Task: estimate the PBEsol ΔSCF on r2SCAN+rVV10 geometries result for a surface Ru atom (bonded to H and 9 Ru; level with the adsorbate-free surface's top heavy atom) beside intact adsorbed Pt(MeCp)Me3 on clean Ru(0001) (areal coverage of 0.99 per square nanometer) (remark: its lab check passed, but had no case like this; partly dissociated, with a bond stretched by over 18%; at best metastable, as a reacted form is lower).
Answer: core-level Ru 3d5/2 binding energy (from the Fermi level, calibrated to one measured line) 279.73 eV and core-level Ru 3d5/2 binding-energy shift (relative to the substrate's own line) -0.27 eV